Crystal, Case, Theory, Remark, Result
one Cl atom replacing one O atom in a-InGaZnO4 at a reduced density of 5.24 g/cm³, "charge +1, as a chloride ion, with Cl bonded to Ga at 2.23 Å, Zn at 2.50 Å", r2SCAN, a learned potential made the glass, "maximum harmonic wavenumber ν̃_max of the defect atoms, host held fixed 282 cm⁻¹; Bader charge on that Cl atom -0.63 e"
"iridium cluster containing 2 atoms on alpha-cristobalite SiO2(101), single silanol density 4.9 per nm²", not reacted with the substrate, rev-vdW-DF2, the same calculation in r2SCAN+rVV10 missed its lab check; rests on an intact structure that is metastable against reacting with the surface; the flat form isn't level, energy of the heaped or upright form less the flat-lying form -0.27 eV